Calculated properties

[HSE06] O vacancy near the interface of amorphous Al2O3 on cubic bixbyite In2O3(001), at a depth of 5.2 Å in amorphous Al2O3 from interface 1, 3-fold coordinated by Al (remark: one site in one model; the defect moves or rebonds away from this site; this method missed its lab check): A_iso(27Al) of the atom with the highest spin population, q = +1 = 861.5 MHz
[r2SCAN] amorphous In-Ga-Zn oxide (In:Ga:Zn = 1:3:2), Zn atom (bonded to 4 O; 3.60 Å from the defect) at an O vacancy holding one H (charge +1; as H on metal; the missing O was bonded to 2 Ga and 1 Zn; nearest metals Ga at 2.0 Å, Ga at 2.0 Å, Zn at 2.9 Å, Ga at 3.2 Å and Ga at 3.3 Å) (remark: not checked against measurements; a learned potential made the glass; without the cell's charged background, about 0.2 eV higher per unit of positive charge; with the core hole its sign may differ): initial-state Zn 1s core-level binding energy shift relative to the Zn average in the defect-free film = -0.24 eV, Zn 1s binding energy shift in the initial-state approximation, relative to the same atom without the defect = 0.20 eV
[transition-state theory on HSE06-D3(BJ)//r2SCAN+rVV10] H-terminated Si(110) except at the reaction site, reaction SiH4(g) → SiH3* + H* (dissociative adsorption) at two bonded surface atoms (bare Ge and bare Ge), in-plane supercell area 1.25 nm² (remark: r2SCAN+rVV10 missed its lab check on barriers): log10[k(800 °C)/s⁻¹], starting from the adsorbed state = 8.2, log10[k(1000 °C)/s⁻¹], starting from the adsorbed state = 8.8
[ωB97M(2)//PBE0-D3(BJ)] the gas-phase reaction Si(NMe2)3(NEtMe) → SiH(NMe2)3 + MeN=CHMe (remark: not checked against measurements): enthalpy change of the reaction at 298 K = 146.3 kJ/mol
[LAK on r2SCAN geometries] InGaZnO4 (amorphous, low density, 4.75 g/cm³), Ga atom (bonded to 4 O; 3.39 Å from the defect) at interstitial H (charge -1; as a hydroxyl; nearest metals Ga at 2.4 Å, Zn at 2.6 Å, In at 2.8 Å, Zn at 3.3 Å and Zn at 3.4 Å) (remark: such values missed their lab check; a learned potential made the glass; metals trap two of the electrons, and in HSE06 such forms are almost never as stable as charge +1; includes a lasting rearrangement of the glass): quadrupole interaction constant C_Q of the ⁷¹Ga nucleus = 17.1 MHz
[r2SCAN+rVV10] pristine RuAl(110), surface Ru atom (bonded to 6 Al and 4 Ru, and to Cl of the adsorbate; 0.1 Å above the adsorbate-free surface's top heavy atom; one of 2 alike) beside intact adsorbed SiCl4, coverage = 1.00/nm2 (remark: at best metastable, as a reacted form is lower): smallest bond length d(Ru–Al) = 2.57 Å, longest Ru–Al bond length = 2.62 Å, shortest Ru–Ru bond length = 2.97 Å, maximum Ru–Ru bond length = 3.04 Å, d(Ru–Cl_ads) = 2.61 Å
[ωB97X-D3(BJ)] gaseous TaCl4(StBu)⁻, doublet, anion of: (tert-butanethiolato)tetrachlorotantalum: shortest center-to-ligand Ta-Cl distance = 2.343 Å, max. central atom-ligand distance d(Ta-Cl) = 2.424 Å, Ta–S distance = 2.322 Å, smallest angle subtended at tantalum by two bonded chlorine atoms = 88 deg, largest Cl–Ta–Cl bond angle = 172 deg, smallest angle subtended at tantalum by its chlorine and sulfur neighbours = 86 deg
[r2SCAN+rVV10] otherwise H-covered Si(001)-2×1, band of the scissor of GeH2 bonded to two Si (one mode per cell) at the reacting site before the step Cl* + H* → HCl(g) (with one atom from each of two neighbouring top atoms that aren't dimerised (GeH-Cl and GeH-H); each site atom also has an outer H), 2.4 nm² cell: wave number (harmonic) = 842 cm-1, harmonic wavenumber with deuterium substituted for hydrogen = 599 cm-1
[r2SCAN-D4//ωB97X-D3(BJ)] the gas-phase abstraction MoOCl3 + SiH3 → MoOCl2 + SiH3Cl (remark: the same calculation in ωB97M-V missed its lab check on transition metals' reaction enthalpies): ΔH of reaction at 298 K = -97.8 kJ/mol
[scalar-relativistic LDA] Fe + Hg system (two neutral atoms in free space), lowest-lying state found, unrestricted orbitals (remark: unlike r2SCAN's): number of excess majority-spin electrons at a distance of 1.3 Å = 2, number of excess majority-spin electrons at a distance of 1.6 Å = 2
[a collision-limit estimate on PBE0-D3(BJ)] gas-phase reaction Zn(nBu)Cl → ZnCl + nBu (remark: not checked against measurements): upper bound on log10(k∞/s⁻¹) at 200 °C = -12.2, upper bound on log10(k∞/s⁻¹) at 300 °C = -6.8, upper bound on log10(k∞/s⁻¹) at 400 °C = -3.0
[r2SCAN+rVV10//rev-vdW-DF2] decomposition CH3CNCH2* → CH3CNCH* + H* over Ni-terminated δ-Ni2Si(100), indexed with b < a < c (remark: the same calculation in rev-vdW-DF2 missed its lab check): activation energy from the adsorbed reactant = 0.89 eV
[transition-state theory on optB88-vdW//r2SCAN+rVV10] amorphous SiO2 film surface with an areal OH density of 4.1/nm², reaction O-H* + HfCpCl3 → O-Hf(C5H5)Cl2* + HCl (HfCpCl3 = trichloro(cyclopentadienyl)hafnium), 1.45 nm² slab cell, gas phase at 10 Pa (remark: r2SCAN+rVV10 missed its lab check on sticking probabilities; a lower path may exist; one patch of a glass that a learned potential made; the slab has a lower form): Ea(from adsorbed state, 250 °C) in the Arrhenius rate law = 0.43 eV, log k (base 10, k in s⁻¹) for the surface reaction from the adsorbed state at 250 °C = 8.5, log10(k_rev/s⁻¹) at 250 °C = 7.4, log10 of the reaction probability at 250 °C = -1.0
[r2SCAN] W2N (I4_1/amd), diffusion of interstitial Al: Bader charge on Al at the saddle point = 2.06 e, m_Al at the TS = 0.0 Bohr magnetons, V_rel (saddle point) = 20.7 Å^3, nearest aluminum-nitrogen distance at the transition state = 1.99 Å, nearest aluminum-tungsten distance at the transition state = 2.23 Å
[optB88-vdW//rev-vdW-DF2] Ru(EtCp)2 adsorbed on Ru(0001) precovered with 0.6 (EtCp) per nm², 1.59 nm² cell (remark: the same calculation in rev-vdW-DF2 missed its lab check on clean surfaces): adsorption energy E_ads (negative = bound) = -1.36 eV, ΔE_ads relative to the clean surface (positive = weaker adsorption) = 0.10 eV
[HSE06 on r2SCAN+rVV10 geometries] wurtzite GaN with Gd on 8.33% of the cation sites, (0001) film at +1% biaxial strain, one quasi-random Ga44Gd4N48 cell, lowest unconstrained path found for polarization reversal in 48 formula units (remark: not checked against measurements): ferroelectric switching barrier = 87.8 meV per formula unit